adsorbed SiH3 layer on the Si-terminated (021) surface of C49-phase TiSi2 (lattice constants a < c < b), slab area 1.36 × 10⁻¹⁴ cm² per cell; RPBE//rev-vdW-DF2 (remark: not checked against measurements; the surface itself rearranges); mean formation energy per adsorbate (8.1 per nm², against SiH4(g) and H2(g)) 0.26 eV
bare W(110), tetrakis(dimethylamido)hafnium adsorbed on a full inhibitor layer of 1,2-ethanedithiol (bound by ethanedithiol → C2H4* + 2 S* + H2; 2.0 per nm²), less one molecule per cell,, 1.48 nm² cell; optB88-vdW//r²SCAN+rVV10 (remark: not checked against measurements); molecular adsorption energy (negative if bound) -1.45 eV
reaction Ti(CH3CH(CH3)O)3(CH3C(CH3)O)* → Ti(CH3CH(CH3)O)3* + CH3C(CH3)O* on Al-terminated Al3Ti(110); harmonic transition-state theory on optB88-vdW//rev-vdW-DF2 (remark: the same calculation in rev-vdW-DF2 missed its lab check on barriers); log10 of the forward rate constant in s⁻¹ (200 °C) 2.6; log10 of the forward rate constant in s⁻¹ (300 °C) 4.5; log10 of the forward rate constant in s⁻¹ (400 °C) 5.8; log10 of the backward rate constant in s⁻¹ (300 °C, per site at unit coverages) 7.7
In-Ga-Zn oxide (amorphous, 1:1:2 metal atomic ratio), Ga atom (bonded to 4 O at 1.80 to 1.88 Å), defect-free, melt-quenched sample 4; r²SCAN with semicore states (remark: such values missed their lab check; a learned potential made the glass); quadrupole coupling C_Q of ⁷¹Ga -14.3 MHz
Ge(100)-(2×1) with two H per dimer, one on each dimer atom, full inhibitor layer of (dimethylamino)trimethylsilane (bound by SiMe3(NMe2) + H* → SiC3H9* + C2H7N), in-plane cell area 1.28 nm², areal density of 3.1 molecules/nm²; optB88-vdW//r²SCAN+rVV10 (remark: r2SCAN+rVV10 missed its lab check on layers' densities and losses; the full layer is unfavourable at 200 °C and 100 Pa; this layer may not form); mean reaction energy per molecule -0.02 eV; reaction energy of putting back the most weakly held molecule 0.28 eV
Sn segregant at the Σ11 (113)[1-10] STGB in fcc Rh, one segregated atom for every 0.84 nm² of boundary; DFT-PBEsol (remark: the same calculation in r2SCAN missed its lab check); segregation energy from a substitutional site in bulk Rh (negative if bound) (most stable site) -0.32 eV
reduced-density amorphous InGaZnO4 (ρ = 5.53 g cm⁻³), O atom (bonded to 1 In and 2 Ga at 1.82 to 2.18 Å), defect-free, melt-quenched sample 1; DFT-r2SCAN (remark: such values missed their lab check; a learned potential made the glass); quadrupole coupling C_Q of ¹⁷O 4.98 MHz; field-gradient asymmetry η 0.52
F⁻-assisted hydrolysis of the Si–N bond in the silicon nitride cluster model Si(NH2)2(OH)-NHSiH3 in aqueous solution, extra explicit waters: 3, etchant: 1 M, mechanism: associative; ωB97M-V/C-PCM//B3LYP-D4 (remark: this method missed its lab check; in ωB97M-V/SMD it lies below a neighboring minimum, so is no barrier from that side); Gibbs energy of the third transition state relative to the separated reactants (H transfer, 25 °C) 62.0 kJ/mol; Gibbs energy of the fourth transition state relative to the separated reactants (H transfer, 25 °C) 61.5 kJ/mol
(101) surface of α-cristobalite SiO2 with a single-silanol density of 4.9 nm⁻², etch step (*O)3HfF + HF(g) + H2O(g) → (*O)2HfF2···*OH + H2O(g) (HF adding across the Hf-O back bond, with H2O as the proton's relay; Hf in place of the reacting Si atom), simulation box with 1.63 nm² in-plane area; HSE06-D3(BJ)//r²SCAN+rVV10 (remark: not checked against measurements; a better way to the gas may need less); desorption energy of the gaseous product 0.82 eV
reaction 3 MoBr4(g) + 7/2 SiH2I2(g) → Mo3Si(s) + 5/2 SiBr2(g) + 7 HBr(g) + 7 I(g); r²SCAN+rVV10//rev-vdW-DF2 (remark: this method missed its lab check, putting depositions too far uphill); electronic reaction energy 14.84 eV; reaction free energy with each gas at 1 bar (200 °C) 9.36 eV; reaction free energy with each gas at 1 bar (300 °C) 8.26 eV; reaction free energy with each gas at 1 bar (400 °C) 7.18 eV
CHCCHCCCH adsorbed on the Ru (10-11) facet; r²SCAN+rVV10//rev-vdW-DF2 (remark: the same calculation in rev-vdW-DF2 missed its lab check); formation energy (against CH4(g) and H2(g)) 5.87 eV
hydroxylated MgO(111), with 13.1 bridging OH per nm², band of the rock of CH3 bonded to Si (the highest in wavenumber of 3 such; 3 modes per cell) at the reacting site after the step O-H* + SiMe3(NMe2) → O-SiMe3* + HNMe2, computational cell 0.9 nm² in area; r²SCAN+rVV10 (remark: such values missed their lab check in r2SCAN+rVV10; the product may have lower forms); harmonic wavenumber (intensity-weighted mean) 835 cm-1; harmonic wavenumber with D in place of H 709 cm-1
hybrid organosilica glass (SiCOH) with CH2 substituted for one in four bridging oxygens (simulation cell Si32C16O48H32), one HCl molecule, TS geometry at one supercell's bottleneck, centred 2.03 Å from the nearest atom of the empty host, with a closest H–O contact of 1.89 Å; r²SCAN+rVV10 (remark: the glass is a bond-switching model; what the saddle joins is unconfirmed; the barrier is only a lower bound for its path); harmonic wavenumber of the guest with the glass held still (highest mode) 2740 cm-1; harmonic wavenumber of the guest with the glass held still (2nd highest mode) 520 cm-1; harmonic wavenumber of the guest with the glass held still (3rd highest mode) 280 cm-1; harmonic wavenumber of the guest with the glass held still (4th highest mode) 200 cm-1; harmonic wavenumber of the guest with the glass held still (5th highest mode) 110 cm-1
zinc-blende CdS (space group F-43m), Mo on Cd's site; r²SCAN with HSE06 band edges; zero phonon line (hole capture at charge +1) 1.45 eV; relaxation energy (hole capture at charge +1) 0.52 eV; mean phonon energy (hole capture at charge +1) 34 meV; lower bound on the Huang Rhys factor (hole capture at charge +1) 15.3; classical barrier to nonradiative capture (hole capture at charge +1) 0.42 eV; emission width at 300 K (hole capture at charge +1) 0.41 eV
antipolar orthorhombic Pbca ZrO2 with an aluminum cation fraction of 6.25% and a compensating oxygen-vacancy concentration of 1.56% of O sites, -2% biaxial strain relative to the polar phase's (001) plane, lowest-energy orientation for this phase, one Zr30Al2O63 SQS cell; r²SCAN+rVV10; effective coordination number of Al 4.8; mean bond length of Al 1.909 Å; effective coordination number of Zr 6.7; mean bond length of Zr 2.143 Å; effective coordination number of O 3.3; mean bond length of O 2.123 Å
pristine Ag(111), ordered monolayer of the thiol C12H26S (R-SH → RS* + ½ H2, R = dodecyl), surface density 4.63 molecules per nm², 1 in each cell; rev-vdW-DF2 (remark: this kind of calculation missed its lab check; without the metal adatoms that real thiolates bind; such tilts were far too large); tilt of the tails from the surface normal 37 degrees